Calculated properties

Within DFT (r2SCAN), AlScSi (P$\bar{6}$2m, no. 189) is found to have a CIELAB lightness of 79, a color coordinate a* of 1, a CIELAB b* (+ yellow, − blue) of 1 and a C* of 2.
Within DFT (r2SCAN), Ni$_{6}$Sn$_{6}$Sr (Immm, no. 71) is found to have a CIELAB lightness of 75, a color coordinate a* of 1, a CIELAB b* (+ yellow, − blue) of 0.00 and a C* of 1.
Within DFT (r2SCAN), gallium (C2/m, no. 12) is found to have a CIELAB lightness of 94, a color coordinate a* of -1, a CIELAB b* (+ yellow, − blue) of -1 and a C* of 2.
Ca$_{3}$IrN$_{3}$ (P6$_{3}$/m, no. 176) was studied in DFT (r2SCAN), where its CIELAB lightness equals 53, its color coordinate a* equals -4, its CIELAB b* (+ yellow, − blue) equals 2 and its C* equals 4.
CuRbScSe$_{3}$ (Cmcm, no. 63) was studied in r2SCAN+rVV10, where its CIELAB lightness equals 48, its color coordinate a* equals -1, its CIELAB b* (+ yellow, − blue) equals -14 and its C* equals 14.
Ga$_{2}$Hf (Imma, no. 74) was studied in DFT (r2SCAN), where its CIELAB lightness equals 78, its color coordinate a* equals 3, its CIELAB b* (+ yellow, − blue) equals -1 and its C* equals 3.
Au$_{7}$Pt$_{2}$ (P$\bar{6}$2m, no. 189) was studied in DFT (r2SCAN), where its CIELAB lightness equals 82, its color coordinate a* equals 0.00, its CIELAB b* (+ yellow, − blue) equals 6 and its C* equals 6.
Within DFT (r2SCAN), Al$_{3}$Sc$_{4}$Si (Pmm2, no. 25) is found to have a CIELAB lightness of 73, a color coordinate a* of 1, a CIELAB b* (+ yellow, − blue) of 1 and a C* of 1.